When an ordered monolayer of the phosphonic acid C6H7O3P (R-PO(OH)2 → RPO3H* + ½ H2, R = phenyl) on bare Cu(100) (4.51 molecules per nm², 2 per cell) is calculated with optB88-vdW on rev-vdW-DF2 geometries (remark: not checked against measurements; noisy by about 0.05 eV), the bare-substrate work function is 4.83 eV.